Simulation summary

Task: estimate the r²SCAN+rVV10 result for a surface Cu atom (bonded to 12 Cu; 2.5 Å below the surface's top heavy atom; one of 12 alike) of bare Cu(110) slab.
Answer: shortest Cu-Cu bond distance 2.45 Å and largest bonded Cu–Cu distance 2.55 Å